Computed values

cadmium telluride, point defect Li_Cd / r2SCAN+rVV10 / Q_Bader(Li), q = -1: 0.87 e